First-principles data

polar Pca2₁ phase of Hf0.5Zr0.5O2 with 6.25 cat.% Gd and compensating vacancies on 1.56% of O sites, (111) film, 0% biaxial strain, Hf15Zr15Gd2O63 SQS cell, single domain, axis 1 = long axis, axis 3 ∥ P (fluorite reference)
functional: DFT-PBEsol
remark: not checked against measurements
e33 piezoelectric coefficient: -1.33 C/m2
e31 piezoelectric coefficient: -1.26 C/m2
e32 piezoelectric coefficient: -1.50 C/m2
e15 piezoelectric coefficient: -0.19 C/m2
e24 piezoelectric coefficient: 0.71 C/m2

amorphous InGaZnO4 (cooled at 270 K/ps), O atom (bonded to 2 In and 2 Ga; 3.92 Å from the defect) at an O vacancy (charge 0; the missing O was bonded to 1 In, 2 Ga and 1 Zn; nearest metals In at 1.2 Å, Ga at 1.7 Å, Ga at 2.3 Å, Zn at 2.6 Å and In at 3.6 Å)
functional: LAK on r2SCAN geometries
remark: such values missed their lab check; a learned potential made the glass
¹⁷O quadrupole coupling C_Q (eQV_zz/h): -1.61 MHz

AlAs (F-43m), (111) coherent twin boundary, rotational twin, p-type, carrier concentration 10×10^20 cm^-3
functional: DFT-r2SCAN
excess volume per unit fault area, ΔV/A: 0.016 Å

pristine NiAl(110), Si atom (bonded to 2 H and 2 N, and to 2 Ni of the surface) of intact adsorbed SiH2(NMe2)2, 1.08 nm⁻² coverage
functional: PBEsol ΔSCF on r2SCAN+rVV10 geometries
remark: not checked against measurements
core-level Si 2p3/2 binding-energy shift (relative to Si bonded to 2 H and 2 N in gaseous SiH2(NMe2)2, after adding the adsorbate-free surface's work function): -0.53 eV